{"compound": "YNi4GaAl2", "space_group": "No. 166", "system": "neutral aluminum-on-yttrium antisite defect (Al_Y), 32-atom supercell", "method": "r2SCAN", "remark": "doubtful: the average over energy may be far from the value at the Fermi level itself, and can even change the other way", "mean density of states in a window of roughly ±0.4 eV centred on EF [states/eV per atom]": 0.462}
{"compound": "Sc4Rh3Cu", "space_group": "No. 123", "system": "neutral copper monovacancy (V_Cu), 32-atom supercell", "method": "PBEsol", "mean density of states in a window of roughly ±0.4 eV centred on EF [states/eV per atom]": 0.545}
{"compound": "Cs2Ag2CrTe4", "space_group": "No. 12", "method": "r2SCAN+rVV10", "mean atomic volume [Å^3/atom]": 31.9}
{"compound": "ordered KMgAs0.5Sb0.5", "space_group": "No. 99", "method": "PET-OMat-S (machine-learned potential)", "mean atomic volume [Å^3/atom]": 30.1}
{"compound": "Ti3Co2Al3", "space_group": "No. 189", "system": "(10-10) surface, 11.6 Å thick layer", "method": "HSE06", "computed E_gap [eV]": 0.00}
{"compound": "CaY2Al9", "space_group": "No. 166", "method": "r2SCAN", "lattice parameter along the a axis [Å]": 5.601, "length of lattice vector c [Å]": 26.23}
{"compound": "LaZrN2", "space_group": "No. 166", "system": "substitutional lead on the zirconium site (Pb_Zr), 1/7 substitution", "method": "BEEF-vdW", "mean density of states in a window of roughly ±0.4 eV centred on EF [states/eV per atom]": 0.287}
{"compound": "IrCoAl2", "space_group": "P4/mmm", "system": "(110) surface, 4.1 Å film", "method": "HSE06", "mean density of states in a window of roughly ±0.2 eV centred on EF [states/eV per atom]": 0.333, "spin polarisation near the Fermi level [%]": 6.43, "maximum spin magnetic moment on a single atom [μ_B]": 1.799}
{"compound": "Sc5NO5", "space_group": "No. 12", "system": "neutral scandium monovacancy (V_Sc) (site 1 of 3), 33-atom supercell", "method": "PBEsol", "mean density of states in a window of roughly ±0.4 eV centred on EF [states/eV per atom]": 0.198}
{"compound": "SrSnS2", "space_group": "P21/m", "method": "HISS", "computed direct band gap [eV]": 1.024}
{"compound": "ordered CsZn0.5Cd0.5As", "space_group": "No. 115", "method": "PBEsol", "shear modulus (VRH average) [GPa]": 12.75, "modulus of elasticity (Hill average) [GPa]": 31.64, "enthalpy of mixing ΔH_mix from the P4/nmm end members CsCdAs and CsZnAs [meV atom⁻¹]": 22.12, "ν (Hill average)": 0.240, "polycrystalline longitudinal sound velocity [km/s]": 2.575, "transverse sound velocity vt of the polycrystalline aggregate [km/s]": 1.505}
{"compound": "CrMoCN", "space_group": "No. 164", "system": "(11-20) surface, 5.5 Å thick layer", "method": "r2SCAN", "remark": "doubtful", "work function Φ [eV]": 4.21}
{"compound": "Rh6In3B2Sn2", "space_group": "P-62m", "system": "neutral Sn vacancy, 26-atom cell", "method": "PBEsol", "mean density of states in a window of roughly ±0.4 eV centred on EF [states/eV per atom]": 0.486}
{"compound": "CsRbCdSnTe4", "space_group": "No. 23", "method": "HSE06", "enthalpy of mixing ΔH_mix from the I-42m end members Rb2CdSnTe4 and Cs2CdSnTe4 [meV atom⁻¹]": 2.715}
{"compound": "CaNb3O6", "space_group": "No. 71", "system": "substitutional selenium on the oxygen site (Se_O) (site 3 of 3), 1/24 substitution", "method": "LDA", "remark": "doubtful: it includes the strain energy of another functional's geometry", "energy of substitution [eV]": 5.38}
{"compound": "MgCd2Se3", "space_group": "No. 164", "method": "r2SCAN", "computed E_gap [eV]": 0.68}
{"compound": "Zr5GaIn2", "space_group": "No. 140", "method": "PET-OMat-S (machine-learned potential)", "elastic constant C44 [GPa]": 24.27, "highest Gamma-point phonon wavenumber of the calculated cell [cm-1]": 215.6, "ν (Hill average)": 0.320, "polycrystalline longitudinal sound velocity [km/s]": 4.637, "transverse sound velocity vt of the polycrystalline aggregate [km/s]": 2.388, "elastic Debye temperature θD [K]": 284.8}
{"compound": "SnPo", "space_group": "No. 216", "system": "(110) surface, 12.7 Å thick layer", "method": "HSE12", "computed direct band gap [eV]": 1.087}
{"compound": "Rh4NiAuGa2", "space_group": "P4/mmm", "method": "PBEsol", "lattice parameter along the a axis [Å]": 4.001, "length of lattice vector c [Å]": 6.821}
{"compound": "ZrSn2S2Se4", "space_group": "No. 12", "system": "two-dimensional (2D) nanosheet, layer count 1", "method": "r2SCAN+D3(BJ)", "CBM depth below vacuum [eV]": 5.58}
{"compound": "ordered Hg0.8Zn0.2Se0.8Te0.2", "space_group": "No. 44", "system": "(100) surface, 8.6 Å thick layer", "method": "SCAN+rVV10", "computed direct band gap [eV]": 0.756}
{"compound": "Al6NAsSb4", "space_group": "No. 5", "method": "r2SCAN", "computed energy of the lowest unoccupied state relative to the highest occupied state [eV]": 0.113}
{"compound": "cubic Rb2TiF6", "system": "neutral native titanium interstitial (Ti_i), 36-atom simulation cell, with respect to the elemental phases", "method": "r2SCAN", "remark": "doubtful: the run may have ended in a false, metastable or unconverged electronic or spin state", "E_f [eV]": 0.37}
{"compound": "MgPb2Se3", "space_group": "No. 164", "method": "WC", "computed E_gap [eV]": 0.22}